Computed values

r2SCAN+rVV10 gives ferroelectric orthorhombic (Pca2_1) Hf0.5Zr0.5O2(001) sandwiched between IrAl(110) electrodes under short-circuit conditions (8 cation planes thick, ordered alloy, CsCl-type IrAl strained to fit the film, abrupt single-domain model, polarization counted from cubic fluorite, polarized from bottom to top, with one O moved from the film's outermost layer into the electrode at the top interface, one per 79 Å², neutral cell, planes counted from the interface that the polarization points away from) (remark: not checked against measurements; an electrode reconstructed; the defect may be spread over several sites) a mean net Bader charge on the cations of cation layer 7 of 2.66 e and a mean net Bader charge on the cations of cation layer 8 of 2.40 e.
r2SCAN+rVV10 predicts that the MoN(0001)/w-Al0.86Sc0.14N(0001)/MoN(0001) junction in short circuit with Mo termination of both electrodes (N = 8 cation planes, zigzag-chain ordering of the minority cation, MoN (NiAs type) strained to the film, sharp interfaces, monodomain, planes counted along P) (remark: not checked against measurements) has a mean net Bader charge on the cations of cation layer 7 of 2.32 e and a mean net Bader charge on the cations of cation layer 8 of 2.09 e.